Calculated properties

| crystal | symmetry | experiment | theory | result |
|---|---|---|---|---|
| orthorhombic BaGe2 | - | density 5.14 g/cm³ (orthorhombic BaSi2 type) | DFT (r2SCAN) | energy above hull (E_hull) 0.0 meV per atom; cohesive energy (E_coh) 3.90 eV per atom; mass per unit volume 5.10 g/cm3 |
| KCaCdBr5 | C2/c | - | hybrid DFT (HSE06) | calculated direct band gap 4.56 eV; calculated band gap with SOC 4.44 eV; calculated spin-orbit-corrected direct band-gap energy 4.44 eV |
| scandium rhodium silicide Sc2RhSi | Amm2, orthorhombic | - | DFT (r2SCAN) | width of the hyperbolic region 0.00 eV; average interband ε₂ between 800 and 2500 nm 39 |
| Y-Sn-Bi compound YSnBi | Cmcm, orthorhombic | - | r2SCAN+rVV10 | magnitude of e²qQ/h at the Bi site 608 MHz; position of the highest-frequency peak in the bismuth NQR spectrum 101 MHz |
| magnesium manganese arsenide MgMn6As4 | P-6m2, hexagonal | - | DFT (r2SCAN) | mean atoms-in-molecules (AIM) charge on Mg 1.62 e; mean atoms-in-molecules (AIM) charge on Mn 0.68 e; mean atoms-in-molecules (AIM) charge on As -1.43 e |
| Mg2Cd2Te3Se | C2, monoclinic | - | r2SCAN+rVV10 | C44 19.8 GPa; C55 12.3 GPa; C66 20.0 GPa; C15 -5.8 GPa; C25 -0.1 GPa; C35 5.6 GPa |
| C6H18N8O6S2 | P-1, triclinic | - | hybrid DFT (HSE06) | calculated band gap 4.24 eV |
| bismuth gold oxide BiAu3O6 | C2/m, monoclinic | - | DFT (r2SCAN) | shear modulus of elasticity 33.4 GPa; E 90.6 GPa; Poisson's coefficient ν 0.36; mass per unit volume 10.2 g/cm3; bulk modulus 95.9 GPa; universal anisotropy index A^U 3.9 |
| Ga2AsS4 | P4/nnc, tetragonal | - | DFT (r2SCAN) | valence-band hole effective mass within the ab plane 1.8 mₑ; c-axis hole effective mass 8.4 mₑ |
| silver selenide AgSe3 | I4/mmm, tetragonal | - | DFT (r2SCAN) | width of the hyperbolic region 1.09 eV; average interband ε₂ between 800 and 2500 nm 27 |
| neodymium plutonium oxide Nd6PuO12 | R-3, rhombohedral | - | DFT (r2SCAN) | average volume per atom 15.7 Å³/atom |
| V3Co3Ga2 | R3m | - | DFT (r2SCAN) | average volume per atom 12.3 Å³/atom |